Computed values

We ran BEEF-vdW on La2Ni2GeSi [P-6m2] and found that its theoretical band gap is 0.00 eV.
When Ag3Fr3Sb2 [R-3m] is calculated with DFT-PBEsol, the elastic constant C33 is 35.51 GPa, the elastic constant C44 is 7.53 GPa, the Poisson's ratio (Hill average) is 0.343, the longitudinal speed of sound in a polycrystal is 1.954 km/s, the transverse speed of sound in a polycrystal is 0.955 km/s and the elastic Debye temperature is 95.80 K.
When the (10-10) surface of TiTa2Mo6 [P-31m] (13.3 Å film) is calculated with BEEF-vdW, the work function is 4.72 eV.
When a (110)-oriented film of AgAu2Nb (ca. 8 Å thick, outermost silver exchanged for lithium) is calculated with DFT-PBEsol (remark: doubtful), the density of states within about 0.2 eV of the Fermi level is 0.893 states/eV per atom.
When the (10-10) surface of Cu2Mg [P63/mmc] (slab thickness = 4.3 Å) is calculated with DFT-PBEsol (remark: doubtful), the work function is 3.79 eV.
When Mo6TaNb2 [C2/m] is calculated with PET-OMat-S (machine-learned potential), the volume is 16.5 Å³ per atom.
We ran rVV10 on the neutral Mo self-interstitial (Mo_i) in Mo2TiWSe8 [Pmm2] (24-atom host supercell) (remark: doubtful: the average over energy may be far from the value at the Fermi level itself, and can even change the other way) and found that its density of states within about 0.4 eV of the Fermi level is 0.137 states/eV per atom.
When a neutral O vacancy (site 2 of 2) in Sr2CdO3 [Immm] (30-atom cell) is calculated with DFT (r2SCAN), the theoretical widest gap near the Fermi level is 1.573 eV and the theoretical gap between filled and empty levels is 1.573 eV.
We ran DFT (LDA) on AlY6Sb2 [P-62m] and found that its density of states within about 0.4 eV of the Fermi level is 1.378 states/eV per atom.
We ran r2SCAN-L on the neutral Ti self-interstitial (Ti_i) in ordered Hf0.5Ti1.5Ga [Pmc21] (24-atom host supercell) and found that its density of states within about 0.4 eV of the Fermi level is 1.048 states/eV per atom.
When the (010) surface of Sc2MnFeCGe2 [Cm] (3.7 Å film) is calculated with hybrid DFT (HSE06) (remark: doubtful: it includes the strain energy of another functional's geometry), the surface energy is 1.62 J/m².
When LiBa2ReN4 [P21/m] is calculated with hybrid DFT (HSE06), the theoretical widest gap near the Fermi level is 2.884 eV and the theoretical gap between filled and empty levels is 2.884 eV.
We ran DFT (LDA) on the (010) surface of Ru2CuAl3 [Cmmm] (12.5 Å film) and found that its density of states within about 0.2 eV of the Fermi level is 0.362 states/eV per atom.
We ran HISS+SOC on the (100) surface of AlSb [P42/mnm] (slab thickness = 11.2 Å) and found that its electron affinity is 4.66 eV. In the lab, AlSb (zincblende, F-43m) shows an electron affinity of 3.64 eV (298 K).
When antiperovskite SnCa3O is calculated with B3LYP, the theoretical widest gap near the Fermi level is 0.866 eV and the theoretical gap between filled and empty levels is 0.866 eV.
When CaCoCuGe2 [I-4m2] is calculated with hybrid DFT (HSE06) (remark: doubtful: the run may have ended in a false, metastable or unconverged electronic or spin state), the density of states within about 0.4 eV of the Fermi level is 0.295 states/eV per atom, the spin polarisation near the Fermi level is -5.76 % and the largest spin moment on one atom is 1.837 μB.